Simulation summary

Cd₆SSeTe₄ (space group P3m1, no. 156), neutral Te monovacancy (V_Te) (site 1 of 4), 36-atom simulation cell, with respect to the elemental phases
functional: DFT-r2SCAN
formation energy E_f: 2.76 eV

CaFe4Sb12 (space group Im-3), neutral Sb vacancy, 34-atom cell, from the pure elements
functional: DFT-r2SCAN
formation energy E_f: 2.10 eV

SrIn6Ga2 (space group P4/mmm), neutral In-on-Sr antisite, 36-atom cell, from the pure elements
functional: DFT-HSE06
remark: doubtful: it includes the strain energy of another functional's geometry
formation energy E_f: 2.10 eV

Li₂TlMnBr₆ (lithium thallium manganese bromide) (space group P1̄, no. 2), neutral Br monovacancy (V_Br) (site 2 of 3), 30-atom simulation cell, with respect to the elemental phases
functional: r²SCAN+rVV10
formation energy E_f: 1.13 eV

W-Ni compound W₄Ni₉ (space group R3̄m, no. 166), neutral Ni monovacancy (V_Ni) (6-fold site), supercell of 52 atoms, under nickel-rich conditions
functional: DFT-HSE06
remark: doubtful: it includes the strain energy of another functional's geometry
formation energy E_f: 1.19 eV

Bi3InSb2Te9, neutral Te vacancy (site 2 of 9) in a sheet, 30-atom cell, from the pure elements
functional: r²SCAN+rVV10
remark: doubtful: it includes the strain energy of another functional's geometry
formation energy E_f: 1.69 eV

CaLa₃Te₄ (calcium lanthanum telluride) (space group Cmmm, no. 65), neutral interstitial Ca (Caᵢ), 32-atom simulation cell, with respect to the elemental phases
functional: optB88-vdW
remark: doubtful: it includes the strain energy of another functional's geometry
formation energy E_f: 2.75 eV

Sc-In-Al compound Sc₆InAl₅ (space group Immm, no. 71), neutral Sc monovacancy (V_Sc) (next to 7 Al, 1 In and 6 Sc), 24-atom simulation cell, with respect to the elemental phases
functional: PET-OMAD-S (machine-learned potential)
formation energy E_f: 1.25 eV

CoNiCu (space group P4mm), neutral Cu-on-Co antisite (next to 4 Co, 4 Cu and 4 Ni), 54-atom cell, from the pure elements
functional: PET-OMat-S (machine-learned potential)
formation energy E_f: 0.08 eV

α-NbO₂, neutral O monovacancy (V_O) (site 4 of 4), supercell of 48 atoms, under niobium-rich conditions
functional: DFT-PBEsol
formation energy E_f: 1.86 eV

W3Mo4 (space group I4/mmm), neutral Mo vacancy (site 1 of 2), 35-atom cell, Mo-rich
functional: SevenNet-0 (machine-learned potential)
formation energy E_f: 2.38 eV

Ga₃AlP₃Sb (space group Amm2, no. 38), neutral Al-on-P antisite (Al_P) (next to 4 Ga), 32-atom simulation cell, with respect to the elemental phases
functional: DFT (LDA)
remark: doubtful: it includes the strain energy of another functional's geometry
formation energy E_f: 1.97 eV

RbTlClBr (space group P4/mmm), neutral Rb vacancy, 32-atom cell, from the pure elements
functional: vdW-DF
remark: doubtful: it includes the strain energy of another functional's geometry
formation energy E_f: 4.49 eV

CaSO4 (space group P6422), neutral S interstitial, 54-atom cell, from the pure elements
functional: r²SCAN-L
remark: doubtful: it includes the strain energy of another functional's geometry
formation energy E_f: 2.50 eV

RbMg₄Sb₃ (rubidium magnesium antimonide) (space group P4/mmm, no. 123), neutral Sb monovacancy (V_Sb) (4-fold site), 32-atom simulation cell, with respect to the elemental phases
functional: DFT-PBEsol
formation energy E_f: 2.56 eV

ordered Mg₀.₇₅Zn₀.₂₅La (space group P4/mmm, no. 123), neutral Zn-on-La antisite (Zn_La) (14-fold site), 32-atom simulation cell, with respect to the elemental phases
functional: DFT-r2SCAN
formation energy E_f: 0.88 eV